Calculated properties

[LAK] Sr3Al2Si2 (space group Immm), r2SCAN structure, axes a < b < c: ballistic-limit conductance per cross-sectional area, current crossing the (001) plane = 0.0404 ×10¹⁵ S/m², ballistic-limit conductance per cross-sectional area, current crossing the (100) plane = 0.230 ×10¹⁵ S/m², ballistic-limit conductance per cross-sectional area, current crossing the (010) plane = 0.182 ×10¹⁵ S/m², ballistic-limit conductance per cross-sectional area, current crossing the (110) plane = 0.222 ×10¹⁵ S/m², ballistic-limit conductance per cross-sectional area, current crossing the (101) plane = 0.224 ×10¹⁵ S/m², ballistic-limit conductance per cross-sectional area, current crossing the (011) plane = 0.177 ×10¹⁵ S/m²